- CoAsS (No. 198): LDA E_f -0.67 eV/atom
- Mg4Zn3 (No. 148): HSE06 density of states within about 0.4 eV of the Fermi energy 0.282 states/eV per atom
- SrRh2Bi2 (No. 11): r²SCAN min. internuclear distance 2.690 Å
- Zr5Al2Sn (No. 69), hafnium replacing zirconium (14-fold site), substitution level 1/20: r²SCAN density of states within about 0.4 eV of the Fermi energy 1.099 states/eV per atom
- BiSeO (I4/mmm): vdW-DF-cx theoretical largest eigenvalue gap in the neighborhood of the Fermi level 0.311 eV, theoretical HOMO-LUMO energy gap ΔE_HL 0.311 eV
- Ti3Pt2NiAl3 (No. 189): HSE06 volume per atom 15.0 Å^3/atom
- HfTaC2 (P3m1), Nb substituting for Hf (site 1 of 3), 1 in 9: mBEEF density of states within about 0.4 eV of the Fermi energy 0.253 states/eV per atom
- SrAuIn (Pnma), (100) surface, 7.7 Å film: r²SCAN density of states within about 0.2 eV of the Fermi energy 0.663 states/eV per atom